Calculated properties

According to HSE06, ordered Ba0.75Sr0.25O (space group No. 221) has a theoretical Eg (direct) of 3.46 eV.